Simulation summary

glassy ZnSnO$_{3}$, one H2O molecule
functional: rev-vdW-DF2 on r2SCAN+rVV10 geometries
remark: not checked against measurements; a learned potential made the glass; for the intact gas, which may also react with the glass; may be too low, as a cell with no path isn't counted; in some cells the energy may include a settling of the glass, or a lower site may be missing
barrier to diffusion (highest point of the easiest path through the glass, relative to the lowest site, median from one cell): 3.24 eV

gaseous BMe2I, name: iododimethylborane
functional: binary-encounter-Bethe (BEB) theory on G0W0 levels//ωB97X-D3(BJ)
remark: not checked against measurements
electron-impact TICS at 10 eV: 0.124 Å²
electron-impact TICS at 12 eV: 1.09 Å²
electron-impact TICS at 15 eV: 2.89 Å²
electron-impact TICS at 20 eV: 6.34 Å²
electron-impact TICS at 30 eV: 10.7 Å²
electron-impact TICS at 50 eV: 13.7 Å²

hydroxylated m-HfO$_{2}$(001) at a bridging OH coverage of 7.6 nm⁻², Ti atom (in C9H21O3Ti; bonded to 3 O, and to 3 O of the surface) of the adsorbed product of the step O-H* + Ti(OiPr)4 → O-Ti(OiPr)3* + iPrOH, 0.95 nm⁻² coverage
functional: HSE06 ΔSCF on r2SCAN+rVV10 geometries
remark: its lab check passed, but had no case like this; its calibration, in a metal, may not carry over; the product may have lower forms; less sure for a transition metal in a compound
binding energy E$_{b}$ of the titanium 2p3/2 level with respect to the vacuum level of the surface without adsorbates (calibrated to one measured line): 462.84 eV

MoCl$_{4}$ on CO/Mo(110) at a precoverage of 10.7 CO/nm², cell cross-section 1.12 nm^2
functional: optB88-vdW//rev-vdW-DF2
remark: the same calculation in rev-vdW-DF2 missed its lab check on clean surfaces; it may split as it lands; a ligand has nearly left the adsorbed molecule
E$_{ads}$ (negative if bound): -1.18 eV

monoclinic ZrO2 (space group P21/c), Cl on O's site next to a vacancy of O, charge +2, spin 1/2, on the O site with 3 Zr at a mean 2.09 Å and the O site with 3 Zr at a mean 2.09 Å, about C1 symmetry, nucleus: O with 4 Zr at 2.09 to 2.27 Å, 2.09 Å from the atom with the most spin
functional: HSE06
¹⁷O isotropic hyperfine coupling constant: -6.71 MHz
uniaxial hyperfine constant b of the oxygen-17 nucleus (A∥ = a + 2b): -1.51 MHz
¹⁷O nuclear quadrupole coupling e²Qq/h: -0.74 MHz
quadrupolar asymmetry parameter η$_{Q}$: 0.80
N↑ − N↓ in the atom's Voronoi cell: 0.010 electrons
net s-electron spin within the atom's projector augmented-wave sphere: 0.001 electrons

bare (1-102) surface of α-Al$_{2}$O$_{3}$, C atom (bonded to 3 H and C; one of 2 alike) of intact adsorbed acetylacetone (enol), 0.82 nm⁻² coverage
functional: r2SCAN+rVV10
remark: at best metastable, as a reacted form is lower
interatomic distance between bonded C and H atoms: 1.09 Å
bonded C–C distance: 1.47 Å
height h above the top non-H atom of the adsorbate-free slab: 3.0 Å

cubic silicon carbide (space group F-43m), substitutional N on the C site at the C-core 30° Shockley partial, Burgers vector 1/6⟨112⟩, line along ⟨110⟩, glide plane (111), core structure: glide set, with its core atoms paired along the line, one defect per 12.3 Å of line
functional: r2SCAN
remark: this method missed its lab check in Si
binding energy to the dislocation (positive = attractive) at a Fermi level 0.49 eV above the VBM: 0.86 eV
binding energy to the dislocation (positive = attractive) at a Fermi level 1.72 eV above the VBM: 2.41 eV

amorphous Ga-Zn oxide (Ga:Zn = 1:1), O atom (bonded to 1 Ga and 3 Zn; 2.82 Å from the defect) at an O vacancy holding one H (charge +1; as H on metal; the missing O was bonded to 2 Ga and 1 Zn; nearest metals Ga at 1.5 Å, Ga at 2.1 Å, Zn at 2.3 Å, Ga at 3.3 Å and Ga at 3.4 Å)
functional: r2SCAN
remark: such values missed their lab check; a learned potential made the glass
¹⁷O quadrupolar coupling constant C_Q: -3.56 MHz
η$_{Q}$: 0.08

molybdenum(IV) sulfide, PKA on the S sublattice, 2H, 3-fold Mo-coordinated PKA, 150 atoms, T = 0 K, r2SCAN+rVV10 lattice constants, PKA direction [-0.11 -0.89 1 -0.55] at 104° to a bond, impact parameter 1.1 Å on the S atom 4.7 Å ahead, one run, E$_{PKA}$ = 14.3 eV
functional: r2SCAN molecular dynamics
distance between the recoiling atom and its original site 443.9 fs into the recoil: 5.08 Å

amorphous In-Ga-Zn oxide (In:Ga:Zn = 1:4:1), O atom (bonded to 3 Ga; 2.85 Å from the defect) at interstitial H (charge +1; as a hydroxyl; nearest metals Ga at 2.5 Å, Ga at 2.6 Å, Ga at 2.6 Å, Ga at 3.1 Å and Ga at 3.2 Å)
functional: r2SCAN
remark: not checked against measurements; a learned potential made the glass; without the cell's charged background, about 0.2 eV higher per unit of positive charge; with the core hole its sign may differ
initial-state O 1s core-level binding energy shift relative to the O average in the defect-free film: 0.10 eV
initial-state oxygen 1s core-electron binding energy minus that of the same atom without the defect: 0.02 eV

reconstructed fluorinated rutile TiO$_{2}$(110) with terminal and bridging F, after replacing 3.5 O per nm² by 2 F each, 1.15 nm^2 surface supercell
functional: rev-vdW-DF2//r2SCAN+rVV10
remark: a rebuilt layer, which a real surface needn't reach; sensitive to the slab's thickness
vacuum level shift relative to the unmodified surface, referenced to the electrostatic potential deep in the slab: -0.10 eV

Sn-substituted α-Ga$_{2}$O$_{3}$ (R-3c) ([Sn] = 1.3×10²¹ cm⁻³, 3.12% of Ga sites), neutral dopants on a regular lattice, r2SCAN cell of the dopant-free crystal, SOC off
functional: r2SCAN
remark: the same calculation in HSE06 missed its lab check
E$_{F}$ relative to the VB edge: 4.696 eV
optical effective mass of electrons m*$_{opt}$: 0.445 m0
bare plasma frequency ω$_{p}$: 2.00 eV

gaseous Mg(tBu)2, name: bis(tert-butyl)magnesium
functional: ωB97M-V//ωB97X-D3(BJ)
remark: not checked against measurements
vertical ionization potential: 7.30 eV
adiabatic IP: 6.85 eV
AEA: 0.32 eV
anion vertical electron detachment energy (VEDE): 0.70 eV

protonolysis reaction MoF$_{6}$(g) + PH$_{3}$(g) → Mo(PH$_{2}$)F$_{5}$(g) + HF(g)
functional: transition-state theory with Eckart tunneling on PBE0-D3(BJ)//ωB97X-D3(BJ)
remark: the same calculation in ωB97M-V missed its lab check on rates
common logarithm of the high-pressure limiting rate coefficient in cm³ molecule⁻¹ s⁻¹ at 100 °C: -29.8
common logarithm of the high-pressure limiting rate coefficient in cm³ molecule⁻¹ s⁻¹ at 200 °C: -26.3
common logarithm of the high-pressure limiting rate coefficient in cm³ molecule⁻¹ s⁻¹ at 300 °C: -23.9
common logarithm of the high-pressure limiting rate coefficient in cm³ molecule⁻¹ s⁻¹ at 400 °C: -22.2

indium gallium oxide (amorphous, 3 In per 1 Ga), In atom (bonded to 6 O at 2.07 to 2.43 Å), quenched structure 5, no defects
functional: r2SCAN with semicore states
remark: such values missed their lab check, which had only other elements; a learned potential made the glass
¹¹⁵In C_Q: 374 MHz

post-reaction complex of the gas-phase protolysis ScHCl$_{2}$ + H$_{2}$ → ScH$_{2}$Cl + HCl, singlet state
functional: r2SCAN-D4//ωB97X-D3(BJ)
remark: not checked against measurements
enthalpy change from the free reactants at 298 K: 169.5 kJ/mol